Compound & Space group & Case & Functional & Result \\
\hline
tetragonal zircon BiVO4 & I4_1/amd & - & DFT (r2SCAN) & ΔEf -2.1 eV per atom \\
CdZn2Te3 & Cc & +0.75% biaxial strain in the (001) plane & DFT (r2SCAN) & lowest zone-center optical phonon frequency (negative if imaginary) 37.24 cm^-1; orientationally averaged electronic relative permittivity εr,∞ 7.809; long-wavelength refractive index n∞ averaged over polarisation directions 2.794 \\
cubic Zr3As4 & I-43d & - & DFT-LDA & mean density of states in a window of roughly ±0.4 eV centred on EF 0.277 states/eV per atom \\
orthorhombic CdBe3S3Se & Pmm2 & uniaxial [100] strain of +3%, laterally clamped & DFT-LDA & calculated smallest valence-to-conduction band gap at the same k-point 2.384 eV \\